Relaxed structures from a DFT study of Li on Ga's site at the perfect basal screw dislocation in GaN (P63mc)

They can include metastable forms and reference structures, such as a clean host or a free molecule. Learned potentials proposed many of the starting structures, and made any amorphous part.

The defect in the dipole's cell (Ga287LiN288, charge -2), relaxed in r2SCAN:
576
Lattice="16.6421 -15.5336 1.5917 16.5744 15.5336 -1.592 0 0 12.7345" pbc="T T T"
N 23.258 7.453 -0.687
Ga 10.363 8.084 -0.622
N 12.204 7.449 -0.471
Ga 21.434 8.085 -0.519
N 21.43 10.048 -0.497
Ga 12.204 10.675 -0.485
N 21.426 4.873 -0.404
Ga 12.219 5.5 -0.414
N 17.732 7.462 -0.406
Ga 15.896 8.094 -0.397
N 15.895 10.044 -0.401
Ga 17.735 10.681 -0.398
N 15.9 4.868 -0.31
Ga 17.742 5.508 -0.321
N 17.73 12.633 -0.325
Ga 15.889 13.27 -0.301
N 12.202 2.261 -0.179
Ga 21.389 2.909 -0.203
N 17.717 2.278 -0.125
Ga 15.894 2.917 -0.14
N 15.928 -0.315 0.144
Ga 17.764 0.332 0.123
N 21.408 -0.357 0.234
Ga 12.242 0.315 0.184
N 3.861 2.273 0.206
Ga 29.722 2.914 0.166
N 17.772 -2.902 0.331
Ga 15.936 -2.264 0.303
Ga 23.214 0.345 0.328
N 25.998 2.254 0.307
N 12.249 -2.917 0.39
Ga 21.454 -2.28 0.435
N 10.43 -0.327 0.379
Ga 10.414 -2.275 0.53
N 10.409 -5.496 0.649
Ga 7.61 2.901 0.562
N 7.613 4.85 0.613
Ga 26.043 5.473 0.59
Ga 23.31 -4.843 0.665
N 23.295 -2.899 0.651
N 27.01 -5.503 0.947
Ga 6.701 -4.862 0.931
Ga 24.198 8.072 0.871
N 6.689 -2.898 0.962
Ga 24.197 2.894 0.976
N 24.219 4.849 0.964
Ga 9.443 5.489 0.967
N 9.429 7.44 0.956
Ga 27.009 -2.256 1.066
N 20.494 7.462 1.09
Ga 13.131 8.09 1.128
N 13.133 10.037 1.112
Ga 20.503 10.675 1.11
N 28.848 -2.915 1.204
Ga 4.854 -2.277 1.172
N 27.026 -0.318 1.221
N 9.392 2.245 1.246
N 13.144 4.859 1.202
Ga 20.508 5.505 1.182
N 14.97 7.456 1.195
Ga 18.661 8.093 1.178
N 18.659 10.047 1.186
Ga 14.97 10.68 1.192
Ga 6.645 0.345 1.315
N 18.657 4.877 1.279
Ga 14.981 5.505 1.269
N 14.97 12.628 1.276
Ga 18.656 13.267 1.274
N 4.838 -0.322 1.387
Ga 28.833 0.325 1.406
N 20.425 2.27 1.435
Ga 13.135 2.912 1.403
N 32.534 -0.314 1.45
Ga 1.144 0.33 1.476
N 14.965 2.273 1.469
Ga 18.631 2.924 1.456
N 14.998 -13.258 1.712
Ga 18.678 -12.611 1.746
N 18.67 -0.318 1.749
Ga 15.004 0.324 1.718
N 13.176 -0.322 1.792
Ga 20.501 0.34 1.77
N 28.81 2.268 1.755
Ga 4.795 2.925 1.837
N 18.7 -10.661 1.907
Ga 15.009 -10.031 1.908
N 15.012 -2.907 1.91
Ga 18.694 -2.262 1.919
Ga 26.968 2.907 1.9
N 13.181 -10.67 1.967
Ga 20.535 -10.02 1.998
N 15.013 -8.078 1.987
Ga 13.167 -7.451 2.049
Ga 18.696 -7.437 2.008
N 18.698 -5.489 2.003
Ga 15.012 -4.858 1.992
N 20.525 -2.911 2.033
Ga 13.174 -2.273 1.955
Ga 9.446 0.314 1.961
N 6.59 2.239 2.025
N 20.536 -8.073 2.099
N 13.176 -5.498 2.07
Ga 20.54 -4.854 2.082
N 24.286 -0.323 2.07
N 9.466 -8.094 2.218
N 9.464 -2.907 2.164
N 26.996 4.855 2.153
Ga 6.664 5.489 2.195
Ga 24.235 -7.446 2.308
N 24.241 -5.496 2.281
Ga 9.472 -4.863 2.251
Ga 24.244 -2.25 2.257
N 7.636 -5.494 2.505
Ga 26.078 -4.852 2.525
Ga 7.64 -2.264 2.542
N 23.267 7.439 2.489
N 26.071 -2.91 2.619
N 10.387 4.848 2.6
Ga 23.277 5.471 2.566
Ga 10.363 8.086 2.562
N 12.203 7.45 2.712
Ga 21.434 8.083 2.663
N 21.434 10.043 2.686
Ga 12.205 10.675 2.699
N 3.919 -2.902 2.764
Ga 29.77 -2.264 2.82
N 7.687 -0.316 2.755
Ga 26.039 0.332 2.822
N 23.191 2.239 2.814
Ga 10.377 2.905 2.836
N 21.427 4.875 2.777
Ga 12.218 5.501 2.77
N 17.732 7.462 2.778
Ga 15.895 8.094 2.787
N 15.895 10.044 2.782
Ga 17.736 10.68 2.786
N 15.899 4.869 2.875
Ga 17.741 5.51 2.864
N 17.731 12.633 2.858
Ga 15.891 13.27 2.883
N 2.077 -0.315 3.042
N 29.78 -0.318 2.982
Ga 3.901 0.337 3.028
N 12.202 2.262 3.004
Ga 21.406 2.915 2.96
Ga 31.601 0.327 3.059
N 17.707 2.278 3.071
Ga 15.887 2.918 3.05
N 17.757 -13.257 3.314
Ga 15.921 -12.616 3.315
N 15.924 -0.316 3.331
Ga 17.757 0.333 3.315
N 21.438 -0.321 3.413
Ga 12.242 0.316 3.368
N 3.862 2.274 3.388
Ga 29.738 2.916 3.352
N 15.941 -10.665 3.487
Ga 17.773 -10.023 3.504
N 17.769 -2.901 3.52
Ga 15.933 -2.264 3.488
Ga 23.25 0.367 3.505
N 26.008 2.257 3.505
N 21.465 -10.658 3.591
Ga 12.246 -10.036 3.581
N 12.243 -8.081 3.649
N 17.775 -8.073 3.593
Ga 15.933 -7.44 3.579
N 15.937 -5.49 3.587
Ga 17.776 -4.849 3.587
N 12.248 -2.918 3.573
Ga 21.464 -2.262 3.62
N 10.43 -0.326 3.562
Ga 21.467 -7.439 3.707
N 21.471 -5.491 3.691
Ga 12.245 -4.868 3.667
Ga 10.414 -2.273 3.714
Ga 7.609 2.901 3.746
Ga 10.396 -7.458 3.795
N 10.407 -5.499 3.83
N 23.297 -2.895 3.838
N 7.613 4.85 3.797
Ga 26.05 5.486 3.789
N 23.303 -8.093 3.878
Ga 23.31 -4.841 3.852
N 27.01 -5.501 4.13
Ga 6.701 -4.856 4.115
N 6.689 -2.895 4.145
N 9.429 7.44 4.14
Ga 24.201 8.075 4.058
N 24.226 4.863 4.156
Ga 9.443 5.49 4.151
Ga 27.012 -2.257 4.251
Ga 24.216 2.907 4.253
N 20.496 7.463 4.271
Ga 13.131 8.09 4.311
N 13.134 10.036 4.296
Ga 20.504 10.675 4.294
N 28.85 -2.915 4.387
Ga 4.853 -2.275 4.355
N 27.033 -0.32 4.402
N 9.392 2.246 4.429
N 13.143 4.86 4.386
Ga 20.507 5.508 4.371
N 14.969 7.456 4.379
Ga 18.661 8.094 4.361
N 18.66 10.048 4.369
Ga 14.97 10.68 4.376
Ga 6.645 0.346 4.498
N 18.661 4.877 4.461
Ga 14.98 5.506 4.453
N 14.972 12.627 4.459
Ga 18.655 13.267 4.458
N 4.838 -0.321 4.571
N 32.538 -0.315 4.631
Ga 28.841 0.325 4.59
N 20.465 2.281 4.601
Ga 13.132 2.913 4.588
Ga 18.65 2.923 4.635
Ga 1.147 0.33 4.659
N 14.96 2.273 4.656
N 15.005 -13.258 4.893
Ga 18.681 -12.61 4.927
N 18.686 -0.31 4.931
Ga 15.002 0.324 4.905
N 28.826 2.269 4.934
N 13.175 -0.322 4.976
Ga 20.52 0.349 4.962
Ga 4.794 2.925 5.021
N 13.185 -10.668 5.149
N 18.702 -10.66 5.089
Ga 15.014 -10.028 5.091
N 15.011 -2.906 5.096
Ga 13.173 -2.272 5.139
Ga 18.699 -2.257 5.103
Ga 9.446 0.315 5.145
Ga 26.988 2.911 5.098
Ga 20.536 -10.019 5.181
N 15.013 -8.076 5.171
Ga 13.168 -7.447 5.234
Ga 18.698 -7.433 5.192
N 18.702 -5.484 5.187
Ga 15.013 -4.856 5.177
N 20.533 -2.896 5.215
N 6.589 2.239 5.208
N 20.537 -8.072 5.283
N 13.176 -5.495 5.253
Ga 20.544 -4.844 5.267
N 9.464 -2.907 5.347
N 24.284 -0.3 5.251
N 27.005 4.86 5.337
N 9.467 -8.086 5.403
Ga 9.472 -4.863 5.434
Ga 24.244 -2.233 5.443
Ga 6.663 5.49 5.378
Ga 24.235 -7.445 5.492
N 24.242 -5.495 5.465
N 7.635 -5.494 5.685
Ga 26.077 -4.849 5.709
Ga 7.64 -2.262 5.726
N 23.267 7.449 5.67
Ga 10.363 8.086 5.746
N 26.07 -2.907 5.802
N 10.386 4.849 5.783
Ga 23.28 5.483 5.769
Ga 21.433 8.086 5.849
N 3.919 -2.902 5.946
N 7.687 -0.315 5.939
N 12.203 7.45 5.896
N 21.433 10.046 5.869
Ga 12.206 10.674 5.883
Ga 29.773 -2.265 6.005
Ga 26.051 0.34 6.01
N 23.222 2.271 5.962
Ga 10.376 2.906 6.02
N 21.429 4.885 5.961
Ga 12.218 5.501 5.954
Ga 17.741 5.511 6.047
N 17.731 7.463 5.959
Ga 15.894 8.094 5.97
N 15.895 10.045 5.966
Ga 17.735 10.681 5.969
N 17.73 12.633 6.042
N 15.899 4.869 6.057
Ga 15.889 13.27 6.068
N 2.076 -0.315 6.227
N 29.79 -0.32 6.161
Ga 3.9 0.338 6.212
Ga 31.608 0.327 6.241
N 12.2 2.262 6.189
N 17.716 2.281 6.246
Ga 15.892 2.918 6.23
Ga 21.423 2.927 6.15
N 17.765 -13.257 6.495
Ga 15.932 -12.614 6.496
N 15.932 -0.313 6.514
Ga 17.768 0.337 6.5
Ga 29.764 2.921 6.528
N 21.456 -0.304 6.599
Ga 12.241 0.316 6.552
N 3.861 2.274 6.572
N 15.945 -10.663 6.668
Ga 17.777 -10.021 6.686
N 17.774 -2.896 6.703
Ga 15.937 -2.262 6.672
N 10.43 -0.325 6.746
Ga 23.27 0.395 6.722
N 26.02 2.257 6.668
N 21.465 -10.659 6.774
Ga 12.253 -10.03 6.767
N 12.246 -8.076 6.832
N 17.777 -8.071 6.776
Ga 15.936 -7.437 6.762
N 15.94 -5.487 6.77
Ga 17.779 -4.845 6.771
N 12.248 -2.916 6.757
Ga 21.473 -2.247 6.807
Ga 21.467 -7.435 6.89
N 21.472 -5.487 6.874
Ga 12.246 -4.866 6.851
Ga 10.414 -2.272 6.898
Ga 7.609 2.901 6.93
Ga 10.398 -7.453 6.984
N 10.408 -5.495 7.012
Ga 23.312 -4.835 7.035
N 23.302 -2.89 7.021
N 7.612 4.85 6.98
Ga 26.051 5.487 6.981
N 23.302 -8.093 7.061
Ga 24.201 8.084 7.242
N 27.011 -5.501 7.312
Ga 6.701 -4.853 7.3
N 6.689 -2.893 7.327
N 24.229 4.868 7.337
Ga 9.443 5.49 7.335
N 9.43 7.44 7.323
Ga 27.016 -2.257 7.435
Ga 4.852 -2.274 7.538
Ga 24.221 2.903 7.491
N 20.492 7.468 7.453
Ga 13.131 8.089 7.495
Ga 18.659 8.095 7.544
N 13.133 10.035 7.48
Ga 20.502 10.677 7.478
N 28.854 -2.918 7.57
N 27.052 -0.328 7.576
N 9.39 2.245 7.614
N 13.144 4.86 7.569
N 18.656 4.882 7.643
Ga 14.981 5.505 7.636
Ga 20.505 5.512 7.559
N 14.97 7.456 7.562
N 18.658 10.049 7.552
Ga 14.969 10.68 7.56
N 14.97 12.628 7.644
Ga 18.654 13.268 7.642
Ga 6.644 0.346 7.683
N 4.837 -0.32 7.755
N 32.535 -0.315 7.819
Ga 1.144 0.33 7.845
Ga 28.851 0.329 7.769
N 14.964 2.274 7.837
N 20.458 2.295 7.773
Ga 13.135 2.913 7.771
Ga 18.653 2.929 7.814
N 15.024 -13.259 8.07
Ga 18.679 -12.611 8.113
N 18.699 -0.305 8.114
Ga 15.004 0.325 8.086
N 28.868 2.269 8.095
N 13.177 -0.321 8.159
Ga 20.539 0.369 8.151
Ga 4.793 2.924 8.205
N 13.194 -10.663 8.33
N 18.701 -10.66 8.273
Ga 15.02 -10.025 8.275
N 15.012 -2.905 8.278
Ga 13.174 -2.272 8.323
Ga 18.706 -2.251 8.287
Ga 9.445 0.314 8.329
Ga 27.026 2.903 8.26
Ga 20.535 -10.02 8.364
N 15.017 -8.074 8.353
Ga 13.172 -7.445 8.418
Ga 18.699 -7.432 8.376
N 13.178 -5.493 8.437
N 18.704 -5.483 8.37
Ga 15.014 -4.855 8.36
Ga 20.546 -4.839 8.449
N 20.539 -2.891 8.397
N 24.313 -0.311 8.427
N 6.589 2.239 8.392
N 20.537 -8.073 8.465
N 9.464 -2.904 8.53
N 27.015 4.864 8.516
N 9.468 -8.081 8.586
N 24.243 -5.497 8.646
Ga 9.474 -4.859 8.618
Ga 24.252 -2.227 8.629
Ga 6.663 5.489 8.562
Ga 24.235 -7.445 8.675
N 23.258 7.472 8.84
N 7.637 -5.485 8.867
Ga 26.079 -4.85 8.892
Ga 7.639 -2.264 8.911
Ga 10.363 8.085 8.929
N 26.076 -2.912 8.986
N 23.19 2.224 9.044
N 10.387 4.848 8.967
Ga 23.286 5.49 8.962
Ga 21.431 8.09 9.03
N 3.918 -2.9 9.13
N 7.687 -0.316 9.123
N 21.423 4.893 9.141
Ga 12.219 5.5 9.137
N 12.204 7.449 9.08
N 17.731 7.464 9.144
N 21.429 10.052 9.054
Ga 12.205 10.673 9.066
Ga 29.769 -2.264 9.19
Ga 26.082 0.359 9.182
Ga 10.377 2.905 9.203
N 15.9 4.869 9.241
Ga 17.742 5.511 9.231
Ga 15.895 8.094 9.154
N 15.894 10.045 9.15
Ga 17.734 10.681 9.154
N 17.73 12.634 9.226
Ga 21.467 2.932 9.322
Ga 15.889 13.27 9.251
N 2.075 -0.314 9.411
N 29.78 -0.319 9.354
Ga 3.899 0.337 9.396
Ga 31.599 0.327 9.43
N 12.201 2.262 9.372
N 17.716 2.281 9.426
Ga 15.894 2.918 9.413
N 17.761 -13.257 9.683
Ga 15.926 -12.616 9.687
N 15.931 -0.314 9.695
Ga 12.242 0.316 9.735
Ga 17.767 0.336 9.677
Ga 29.737 2.91 9.725
N 21.48 -0.299 9.783
N 26.103 2.217 9.76
N 3.861 2.274 9.757
N 15.944 -10.665 9.855
Ga 17.775 -10.023 9.871
Ga 15.935 -7.439 9.947
N 12.249 -2.916 9.94
N 17.773 -2.898 9.882
Ga 15.937 -2.263 9.854
N 10.43 -0.326 9.93
Ga 23.303 0.472 9.867
N 21.464 -10.659 9.958
Ga 12.253 -10.031 9.95
N 12.251 -8.074 10.014
N 17.776 -8.073 9.959
N 15.939 -5.488 9.953
Ga 12.247 -4.866 10.035
Ga 17.778 -4.846 9.953
Ga 21.482 -2.238 9.988
Ga 21.468 -7.439 10.072
N 21.473 -5.493 10.053
Ga 10.414 -2.274 10.082
Ga 7.609 2.9 10.114
N 23.303 -8.095 10.244
Ga 10.402 -7.453 10.167
N 10.41 -5.492 10.194
Ga 23.312 -4.84 10.216
N 23.305 -2.898 10.201
N 7.612 4.849 10.164
Ga 26.015 5.476 10.154
Ga 24.202 8.054 10.425
N 27.01 -5.503 10.497
Ga 6.701 -4.86 10.487
N 6.689 -2.896 10.512
Li 24.25 2.942 10.532
N 24.222 4.949 10.499
Ga 9.443 5.489 10.518
N 9.43 7.439 10.507
Ga 27.011 -2.261 10.622
N 20.495 7.465 10.639
Ga 4.853 -2.276 10.722
Ga 20.51 5.504 10.738
N 14.97 7.456 10.746
Ga 13.131 8.089 10.679
Ga 18.662 8.093 10.729
N 13.133 10.036 10.664
N 18.658 10.049 10.737
Ga 14.969 10.68 10.744
Ga 20.502 10.677 10.662
N 28.851 -2.92 10.756
N 27.034 -0.337 10.785
N 9.391 2.245 10.797
N 13.144 4.859 10.753
N 18.658 4.878 10.828
Ga 14.981 5.505 10.819
N 14.969 12.628 10.828
Ga 18.654 13.268 10.826
N 4.837 -0.321 10.938
Ga 6.645 0.345 10.867
N 20.464 2.281 10.95
N 32.533 -0.315 11.004
Ga 1.143 0.33 11.029
Ga 28.827 0.33 10.961
N 14.964 2.273 11.019
Ga 13.135 2.912 10.954
Ga 18.658 2.924 10.992
N 15.009 -13.259 11.264
Ga 18.678 -12.612 11.298
N 13.177 -0.322 11.342
N 18.689 -0.312 11.292
Ga 15.004 0.324 11.268
Ga 20.529 0.35 11.316
N 28.806 2.271 11.305
Ga 4.794 2.924 11.389
Ga 26.917 2.891 11.388
N 13.187 -10.672 11.518
N 18.7 -10.661 11.458
Ga 15.013 -10.03 11.461
Ga 20.535 -10.02 11.549
N 15.015 -8.077 11.538
Ga 15.013 -4.857 11.544
N 15.012 -2.906 11.461
Ga 13.174 -2.272 11.506
Ga 18.703 -2.258 11.466
Ga 9.446 0.314 11.513
N 20.537 -8.074 11.648
Ga 13.169 -7.449 11.604
Ga 18.697 -7.436 11.559
N 13.177 -5.496 11.622
N 18.7 -5.489 11.553
Ga 20.543 -4.85 11.626
N 20.533 -2.909 11.567
N 24.288 -0.313 11.623
N 6.589 2.239 11.576
N 9.464 -2.909 11.714
N 26.995 4.842 11.698
Ga 6.663 5.489 11.746
N 9.481 -8.071 11.766
N 24.241 -5.499 11.83
Ga 9.47 -4.869 11.803
Ga 24.245 -2.238 11.804
Ga 24.235 -7.447 11.858
N 7.635 -5.498 12.054
Ga 26.077 -4.853 12.076
Ga 7.64 -2.265 12.094
Ga 23.291 5.458 12.078
N 26.068 -2.915 12.173
N 10.387 4.848 12.151
N 3.918 -2.9 12.314
N 7.687 -0.317 12.306
Ga 29.768 -2.263 12.371
Ga 26.025 0.335 12.368
N 23.085 2.145 12.441
Ga 10.377 2.905 12.386
N 29.779 -0.318 12.536
N 2.076 -0.314 12.594
Ga 3.9 0.337 12.58
Ga 31.597 0.328 12.612
N 17.758 -13.257 12.867
Ga 15.921 -12.617 12.872
N 15.942 -10.666 13.04
N 21.464 -10.659 13.142
Ga 12.237 -10.046 13.13
Ga 17.773 -10.024 13.055
N 17.775 -8.075 13.143
Ga 15.933 -7.441 13.131
N 15.938 -5.49 13.137
Ga 17.777 -4.85 13.136
N 12.245 -8.085 13.201
N 21.469 -5.492 13.239
Ga 12.245 -4.868 13.219
Ga 10.398 -7.457 13.345
Ga 21.466 -7.439 13.256
N 23.302 -8.094 13.429
